Within LAK on r2SCAN geometries, a Ga atom (bonded to 4 O; 3.69 Å from the defect) at an O vacancy (charge +2; the missing O was bonded to 1 In, 1 Ga and 1 Zn; nearest metals Zn at 2.0 Å, Ga at 2.3 Å, In at 2.5 Å, Ga at 3.1 Å and Ga at 3.3 Å) in amorphous InGaZnO4 (a-InGaZnO4) (remark: such values missed their lab check; a learned potential made the glass) is found to have a C_Q(⁷¹Ga) of -9.7 MHz. Within HSE06 on r2SCAN geometries, a Ga atom (bonded to 4 O; 3.73 Å from the defect) at interstitial H (charge -1; as H on metal; nearest metals Zn at 1.8 Å, In at 1.9 Å, Zn at 2.8 Å, Ga at 3.0 Å and Zn at 3.2 Å) in amorphous In-Ga-Zn oxide (In:Ga:Zn = 1:2:1) (remark: such values missed their lab check; a learned potential made the glass; usually not the lowest form at this charge; includes a lasting rearrangement of the glass) is found to have a C_Q(⁷¹Ga) of 18.9 MHz. Within LAK on r2SCAN geometries, a Ga atom (bonded to 5 O; to 4 O without the defect; 3.70 Å from the defect) at an O vacancy (charge +2; the missing O was bonded to 2 In and 1 Ga; nearest metals In at 2.1 Å, In at 2.4 Å, Ga at 2.6 Å, Ga at 3.6 Å and In at 3.7 Å) in amorphous indium gallium oxide with an atomic In:Ga ratio of 1:1 (remark: such values missed their lab check; a learned potential made the glass; includes a lasting rearrangement of the glass) is found to have a C_Q(⁷¹Ga) of 20.0 MHz. A Ga atom (with a share of the trapped electrons; neighbours O at 1.87, 1.91 and 1.95 Å; nearest metal Ga at 2.52 Å; 1.26 Å from the defect) at an O vacancy (charge 0; the missing O was bonded to 3 Ga; nearest metals Ga at 1.3 Å, Ga at 1.7 Å, Ga at 2.4 Å, Ga at 3.3 Å and Ga at 3.7 Å) in amorphous Ga2O3 was studied in LAK on r2SCAN geometries (remark: such values missed their lab check; a learned potential made the glass; the sign means little, as η is near 1), where its C_Q(⁷¹Ga) equals 25.4 MHz and its η (EFG) equals 0.99. A Ga atom (bonded to 4 O; 3.73 Å from the defect) at interstitial H (charge -1; as a hydroxyl; nearest metals Ga at 2.4 Å, In at 2.7 Å, In at 2.8 Å, Ga at 3.1 Å and Zn at 3.4 Å) in amorphous 1:3:2 indium-gallium-zinc oxide was studied in DFT-r2SCAN (remark: such values missed their lab check; a learned potential made the glass; metals trap two of the electrons, and in HSE06 such forms are almost never as stable as charge +1), where its C_Q(⁷¹Ga) equals 12.2 MHz and its η (EFG) equals 0.51. A Ga atom (bonded to 4 O; 3.68 Å from the defect) at interstitial H (charge +1; as a hydroxyl; nearest metals Zn at 2.3 Å, In at 2.5 Å, Zn at 2.6 Å, In at 2.6 Å and In at 2.8 Å) in amorphous In-Ga-Zn oxide (In:Ga:Zn = 2:2:1) was studied in DFT-r2SCAN (remark: such values missed their lab check; a learned potential made the glass), where its C_Q(⁷¹Ga) equals -12.1 MHz and its η (EFG) equals 0.72.